* Pt3PdSi4 (Pm, #6), +0.75% uniaxial deformation along [100]: GGA-PBEsol distance from Pt to its farthest first-shell neighbor 2.908 Å, average transverse strain -0.259 %
* TiPtSiGe (Pmc21, #26), +3% (001) biaxial strain: r2SCAN meta-GGA (remark: doubtful) distance from Pt to its farthest first-shell neighbor 2.646 Å
* PtPdSi2 (Pmn21): GGA-PBEsol distance from Pt to its farthest first-shell neighbor 2.891 Å
* Fe2Co2PtNi3 (Pmm2, #25): GGA-PBE distance from Pt to its farthest first-shell neighbor 2.615 Å
* MoPt2 (Immm, #71): GGA-PBE distance from Pt to its farthest first-shell neighbor 2.825 Å
* FePtPd2Ni4 (Pmm2, #25), +1% (010) biaxial strain: GGA-PBEsol distance from Pt to its farthest first-shell neighbor 2.750 Å, strain perpendicular to the (010) plane -1.182 %
* Fe9PtSn2 (Cmmm, #65), +3.6% uniaxial deformation along [100]: GGA-PBEsol distance from Pt to its farthest first-shell neighbor 2.724 Å, average transverse strain -1.169 %
* Re3Fe3Pt2 (Amm2), -4.5% uniaxial strain along [001]: GGA-PBEsol distance from Pt to its farthest first-shell neighbor 2.753 Å, average transverse strain 1.415 %
* MgPt3N3F3 (Pm, #6), -1% (001) biaxial strain: GGA-PBE distance from Pt to its farthest first-shell neighbor 2.109 Å, strain perpendicular to the (001) plane 0.477 %
* Pt2Pb7Sn (Cm, #8), -1% (001) biaxial strain: GGA-PBEsol distance from Pt to its farthest first-shell neighbor 2.934 Å, strain perpendicular to the (001) plane 0.962 %
* HfPtSi2 (Pmn21, #31), -3.6% (001) biaxial strain: GGA-PBE distance from Pt to its farthest first-shell neighbor 2.840 Å, strain perpendicular to the (001) plane 5.271 %
* Fe2PtNi (Pmmm, #47), -0.8% (010) biaxial strain: GGA-PBEsol distance from Pt to its farthest first-shell neighbor 2.615 Å, strain perpendicular to the (010) plane 0.847 %
* HfPtS4 (P2/m, #10), +0.75% (100) biaxial strain: PBE+D3(BJ) distance from Pt to its farthest first-shell neighbor 2.444 Å, strain perpendicular to the (100) plane -0.653 %
* PtPdF8 (C2, #5), -0.5% uniaxial deformation along [100]: GGA-PBE distance from Pt to its farthest first-shell neighbor 2.041 Å, average transverse strain 0.216 %
* LaYPt4Si4 (Cmmm, #65), -0.5% uniaxial deformation along [100]: r2SCAN meta-GGA distance from Pt to its farthest first-shell neighbor 2.742 Å, average transverse strain 0.217 %
* Pt3NiSi4 (Pm), -2% biaxial strain in the (010) plane: GGA-PBE distance from Pt to its farthest first-shell neighbor 2.904 Å, strain perpendicular to the (010) plane 2.172 %